Computed values

Within r2SCAN, Cs2BaCu3F12 in C2/m, No. 12 is found to have a shortest Cu–F distance of 1.86 Å, a shortest Ba–F distance of 2.63 Å and a shortest Cs–F distance of 2.92 Å.
Ta5Nb4Pd in P4/mmm was studied in r2SCAN, where its shortest Ta–Nb distance equals 2.81 Å and its shortest Ta–Pd distance equals 2.83 Å.
Within r2SCAN, RbK2AgF4 in Cmcm, No. 63 is found to have a shortest Ag–F distance of 2.28 Å, a shortest K–F distance of 2.57 Å and a shortest Rb–F distance of 2.83 Å.
RhPd6Ag in P4/mmm, No. 123 was studied in r2SCAN, where its first-neighbor distance r(Pd–Pd) equals 2.74 Å, its shortest Rh–Pd distance equals 2.74 Å and its shortest Pd–Ag distance equals 2.78 Å.
Within r2SCAN, La2Au3Zn4Sn in P-4m2 is found to have a shortest Au–Zn distance of 2.52 Å, a shortest Zn–Sn distance of 2.69 Å and a shortest La–Au distance of 3.35 Å.
Within r2SCAN, Li4BaB2N4 in P-1, No. 2 is found to have a shortest B–N distance of 1.33 Å, a shortest Li–N distance of 1.96 Å and a shortest Ba–B distance of 2.83 Å.
Ta4GaGe in P4/mcc, No. 124 was studied in r2SCAN, where its first-neighbor distance r(Ga–Ga) equals 2.58 Å, its first-neighbor distance r(Ge–Ge) equals 2.58 Å and its shortest Ta–Ge distance equals 2.68 Å.
Within r2SCAN, TiMnRuRh in F-43m, No. 216 is found to have a shortest Mn–Ru distance of 2.64 Å and a shortest Ti–Rh distance of 2.64 Å.
La2SbS in R-3m was studied in r2SCAN+rVV10, where its shortest La–S distance equals 3.02 Å and its shortest La–Sb distance equals 3.19 Å.
RbNaBi2O4 in C2, No. 5 was studied in r2SCAN, where its shortest Bi–O distance equals 2.08 Å, its shortest Na–O distance equals 2.39 Å and its shortest Rb–O distance equals 2.71 Å.
TaW3 in Fm-3m was studied in r2SCAN, where its shortest Ta–W distance equals 2.77 Å and its first-neighbor distance r(W–W) equals 2.77 Å.
Ba2Pt4GaSn3 in P-4m2, No. 115 was studied in r2SCAN, where its shortest Pt–Ga distance equals 2.68 Å, its shortest Pt–Sn distance equals 2.68 Å and its shortest Ba–Ga distance equals 3.54 Å.
Rb3Ce3CrSe8 in R-3m, No. 166 was studied in r2SCAN+rVV10, where its shortest Cr–Se distance equals 2.65 Å, its shortest Ce–Se distance equals 2.92 Å and its shortest Rb–Se distance equals 3.39 Å.
Within r2SCAN+U, Ni3Mn2W(PO4)6 in P1, No. 1 is found to have a shortest P–O distance of 1.49 Å, a shortest W–O distance of 1.85 Å, a shortest Ni–O distance of 1.92 Å and a shortest Mn–O distance of 2.03 Å.
Within r2SCAN, Mn2CuAu6 in P4_2/mnm, No. 136 is found to have a shortest Cu–Au distance of 2.68 Å and a shortest Mn–Au distance of 2.77 Å.
CaY4Te5 in I4/m was studied in r2SCAN+rVV10, where its shortest Y–Te distance equals 3.07 Å and its shortest Ca–Te distance equals 3.08 Å.
Within r2SCAN+U, Li2MnIrO6 in C2 is found to have a shortest Mn–O distance of 1.89 Å, a shortest Ir–O distance of 1.92 Å and a shortest Li–O distance of 2.04 Å.
Within r2SCAN, ZrPtSi in Pnma, No. 62 is found to have a shortest Pt–Si distance of 2.48 Å and a shortest Zr–Si distance of 2.77 Å.
Fr2Na3Cl5 in Immm, No. 71 was studied in r2SCAN+rVV10, where its shortest Na–Cl distance equals 2.69 Å and its shortest Fr–Cl distance equals 3.58 Å.
MgRh2Sb in Fm-3m, No. 225 was studied in r2SCAN, where its shortest Mg–Rh distance equals 2.73 Å and its shortest Rh–Sb distance equals 2.73 Å.
Na3CrO4 in P21 was studied in r2SCAN+U, where its shortest Cr–O distance equals 1.70 Å and its shortest Na–O distance equals 2.22 Å.
Within r2SCAN+U+rVV10, CsCuCoBr5 in P-1, No. 2 is found to have a shortest Co–Br distance of 2.38 Å, a shortest Cu–Br distance of 2.40 Å and a shortest Cs–Br distance of 3.61 Å.
Within r2SCAN, BaCa2Al9 in R-3m, No. 166 is found to have a first-neighbor distance r(Al–Al) of 2.75 Å, a shortest Ca–Al distance of 3.28 Å and a shortest Ba–Al distance of 3.33 Å.
Ba5Rh in Pmma, No. 51 was studied in r2SCAN, where its shortest Ba–Rh distance equals 3.04 Å and its first-neighbor distance r(Ba–Ba) equals 3.87 Å.